Calculated properties

At the HSE06-D3(BJ) level, the band of the Si-O stretch of OH bonded to Hf and Si (one mode per cell) at the reacting site after the step (O)2HfCl2* + H2O → (O)2HfCl(OH)* + HCl (earlier: HfCl4 binds at O-H and loses Cl as HCl, then the grafted group loses Cl as HCl to another O-H) on amorphous SiO2 surface with 4.1 OH groups per nm² (1.5 nm² per periodic cell) (remark: one small patch, and a learned potential made the glass; the product may have lower forms) shows a mean length of the bonds involved in the stretch of 1.672 angstrom.